Computed values

Q: What does GGA-PBEsol give for F<sub>6</sub>Li<sub>2</sub>Si in P-31m, trigonal?
A: The heat of formation is -3.14 eV atom⁻¹.
Measurements on F6Li2Si (P321) find a formation enthalpy of -2880 kJ/mol (298.15 K).

Q: What does r²SCAN give for S<sub>5</sub>TeZn<sub>6</sub> in P3m1, trigonal?
A: The lowest zone-center optical phonon frequency (negative if imaginary) is 34.09 cm-1, the orientation-averaged phonon thermal conductivity at 300 K is 12.25 W/m-K, the lattice thermal conductivity perpendicular to the c axis at 300 K is 14.05 W/m-K and the direction-averaged lattice contribution to the thermal conductivity at 300 K with every element isotopically pure is 12.79 W/m-K.

Task: estimate the HSE result for AsS<sub>3</sub>Sc in R3c, rhombohedral.
Answer: calculated minimum direct band gap 2.607 eV

Task: estimate the r²SCAN result for Mg2Cd3SeTe4 in R3m (+2.4% biaxial strain in the (10-10) plane, other dimensions held).
Answer: E<sub>strain</sub> 10.63 meV per atom and mean in-plane stress σ<sub>∥</sub> (positive = tensile) 2.026 GPa

Q: What does GGA-PBEsol give for Sn4GeSi3 in Pmm2?
A: The Hill-averaged shear modulus G<sub>H</sub> is 31.42 GPa, the E<sub>VRH</sub> is 79.58 GPa, the Voigt-Reuss-Hill Poisson ratio ν<sub>VRH</sub> is 0.267, the hardness (Vickers, empirical estimate) is 4.744 GPa, the polycrystalline P-wave velocity is 4.529 km s⁻¹ and the transverse sound velocity v<sub>t</sub> of the polycrystalline aggregate is 2.555 km s⁻¹.

Q: What does r²SCAN give for Cu<sub>2</sub>TiZn in Fm-3m, cubic?
A: The electron-phonon mass enhancement parameter λ is 0.240 and the electron mean free path at 300 K is 8.555 nm.

Task: estimate the HSE result for CuGaHg<sub>2</sub>Se<sub>4</sub> in I-4, tetragonal.
Answer: heat of formation -0.47 eV atom⁻¹

Task: estimate the GGA-PBEsol result for Ba4SeTe3 in Cmmm (remark: doubtful).
Answer: m<sub>e</sub>* 0.36 m_0

Task: estimate the GGA-PBEsol result for Ca<sub>3</sub>S<sub>4</sub>Sr in P4/mmm, tetragonal (uniaxially strained by +1.5% along [110], zero transverse strain).
Answer: lowest zone-center optical phonon frequency (negative if imaginary) 72.03 cm-1, mean electronic dielectric constant ε<sub>∞</sub> 5.076 and long-wavelength refractive index n<sub>∞</sub> averaged over polarisation directions 2.253

Task: estimate the AM05 result for BaGe<sub>2</sub>ScZn<sub>2</sub> in P-3m1, trigonal.
Answer: density of states within about 0.2 eV of the Fermi energy 0.443 states/eV per atom

Q: What does PET-MAD-S 1.6 (machine-learned potential) give for C<sub>3</sub>Nb<sub>2</sub>Si<sub>3</sub>W<sub>4</sub> in P3m1, trigonal?
A: The atomic volume is 12.9 A^3/atom.

Q: What does GGA-PBEsol give for CaCoP<sub>2</sub>Rh in I-4m2, tetragonal (+1.5% [110]/[001] shear strain)?
A: The net magnetization is 0.11 μB/atom.

Q: What does HSE give for Ca3AsBrCl2 in P4/mmm?
A: The calculated bandgap energy is 2.64 eV.

Task: estimate the GGA-PBEsol result for Ga<sub>3</sub>IrLa in I4mm, tetragonal.
Answer: lowest zone-center optical phonon frequency (negative if imaginary) 61.80 cm-1

Q: What does LDA give for AgAu<sub>4</sub>Sn<sub>3</sub> in Pmm2, orthorhombic (remark: doubtful: it relaxed to a cell whose proportions differ from the given one's by over 8%)?
A: The heat of formation is -0.02 eV atom⁻¹.

Q: What does optB86b-vdW give for CuLa2N2 in I4/mmm?
A: The heat of formation is -1.18 eV atom⁻¹.